Computed values

Calculations on Sr3Ce2HfN6 (C2/m, No. 12) with r2SCAN yield a me* (12° from [101]) of 0.66 m_0, a me* along b of 0.75 m_0 and a me* (14° from [10−1]) of 0.83 m_0.